Calculated properties

rev-vdW-DF2 gives SnIBr$_2$ (space group C2/m, monoclinic) a cell volume per atom of 42.4 Å³/atom.